Computed values

- AlN, Ni-on-Al substitution (NiAl), charge +1, spin 1, about C3v symmetry, nucleus: N with 1 Ni at 1.89 Å and 3 Al at 1.90 to 1.94 Å, 1.89 Å from the atom with the most spin, mean of 3 alike: PBEsol on HSE06 geometries (remark: may be spin-contaminated) isotropic ¹⁴N hyperfine coupling a 8.55 MHz, axial ¹⁴N hyperfine coupling b (A∥ = a + 2b) 4.15 MHz, quadrupole coupling eQVzz/h of ¹⁴N 1.77 MHz, net spin on the atom (in its Voronoi cell) 0.231 electrons
- c-BN, defect pair of a Si-on-B substitution and a B vacancy (SiB–VB), charge +1, spin 3/2, about Cs symmetry, nucleus: N with 3 B at 1.52 to 1.53 Å, 2.85 Å from the atom with the most spin, mean of 2 alike: DFT-HSE06 isotropic ¹⁴N hyperfine coupling a 15.5 MHz, axial ¹⁴N hyperfine coupling b (A∥ = a + 2b) 12.2 MHz, quadrupole coupling eQVzz/h of ¹⁴N 2.96 MHz, field-gradient asymmetry η 0.05, net spin on the atom (in its Voronoi cell) 0.695 electrons, net s spin on the atom (in its PAW sphere) 0.025 electrons
- wurtzite GaN (space group P63mc), Be on Ga's site next to a vacancy of Ga, charge -1, spin 3/2, about C1 symmetry, nucleus: N with 3 Ga at 1.92 to 1.93 Å, 3.62 Å from the atom with the most spin, mean of 2 alike: r²SCAN on HSE06 geometries (remark: in a test radical the isotropic part was over 25% off the all-electron value) isotropic ¹⁴N hyperfine coupling a 19.2 MHz, axial ¹⁴N hyperfine coupling b (A∥ = a + 2b) 11.8 MHz